| Compound | Symmetry | System | Method | Remark | Result |
|---|---|---|---|---|---|
| monoclinic Sn2GeSe6 | #12 | neutral missing Se atom (next to 1 Ge and 2 Sn), 27 atoms per supercell, pure elements as reference | PBE+D3(BJ) | - | energy of formation 0.99 eV |
| Bi2Sb4Se6Te3 | - | P substituting for Se (next to 3 Sb) in a sheet, site fraction 1/12 | revTPSS | - | vacuum work function 5.59 eV |
| triclinic Al5Cu2 | #2 | - | MACE-MPA-0 (machine-learned potential) | doubtful | atomic volume 15.0 Å3/atom |
| HgTiN2 | P3m1 | (11-20) surface, 3.4 Å film | DFT (PBE) | - | surface formation energy 0.88 J/m² |